First-principles data

| Formula | Symmetry | System | Theory | Remark | ω$_{max}$(Γ) [cm⁻¹] |
|---|---|---|---|---|---|
| AlCaLa$_{2}$ | No. 123 | - | MACE-MPA-0 (machine-learned potential) | without LO-TO splitting | 191 |
| MgAuLaSb$_{2}$ | No. 156 | - | r2SCAN meta-GGA | without LO-TO splitting | 254 |
| YCsTeSe | No. 160 | - | r2SCAN meta-GGA | without LO-TO splitting | 192 |
| Ga$_{2}$TeS | No. 186 | 1 GPa | r2SCAN+D3(BJ) | without LO-TO splitting | 319 |